First-principles data

Crystal  Space group  Case  Theory  Remark  Substitution energy E_sub [eV]
tetragonal Ca2Zn7Al  No. 115  point defect Ta(Ca), 1 in 8  r²SCAN+SOC  doubtful: it includes the strain energy of another functional's geometry  2.6
Cu2ZnSiSTe3  Cm  Se substituting for Te (site 1 of 2), 1 in 12  PET-OMat-S (machine-learned potential)  -  -0.3
Ga4AlSb5  I-4m2  Se substituting for Sb (site 1 of 3), 1 in 15  DFT-LDA  doubtful: it includes the strain energy of another functional's geometry  -0.1
ilmenite-type CuVO3  R-3  Sr substituting for V, 1 in 8  HSE06 hybrid DFT  doubtful: it includes the strain energy of another functional's geometry  1.1
orthorhombic MgAuCuO4  No. 74  point defect Li(Mg), 1 in 4  PET-MAD-S 1.6+D3(BJ) (machine-learned potential)  doubtful: it relaxed to a cell whose proportions differ from the given one's by over 8%  2.6
rhombohedral SrTl2O2  No. 166  point defect Hg(Tl), 1 in 14  r²SCAN+rVV10  -  1.5
delta′-Ti2N  -  point defect Y(Ti), 1 in 20  r2SCAN meta-GGA  -  1.5
Mo3S4  R-3  Se substituting for S (3-fold site), 1 in 16  r2SCAN meta-GGA  -  0.3